Calculated properties

| formula | system | method | remark | energy of substitution [eV] |
|---|---|---|---|---|
| D022 TaAl3 | lead-on-aluminum substitution (Pb_Al) (site 1 of 2), on 1 of 27 sublattice sites | OFR2 | doubtful: it includes the strain energy of another functional's geometry | 2.6 |